When [Sn(HPO4)(H2O)3] in aqueous solution (distorted seesaw, singlet, ligand bound by 1 phosphoryl O, protonated at phosphoryl O; ligand, in any protonation state: phosphate) is calculated with B3LYP-D4/C-PCM with no outer waters, the highest harmonic wavenumber is 3819 cm-1.